Simulation summary

Task: estimate the HISS result for O_i point defect near the interface of a-HfO2 on a-In2O3 (a-In2O3 side, 1.4 Å from interface 1, nearest neighbors 2 In and 1 O (q = +2), 4 In (q = -2)) (remark: one site in one model; includes a wider rearrangement of the stack; the defect moves or rebonds away from this site; not converged with the cell's size; its depth differs with its charge; the same calculation in HSE06 missed its lab check).
Answer: Fermi level above the amorphous In2O3 VBM at which charge states +2 and 0 have equal formation energy 1.94 eV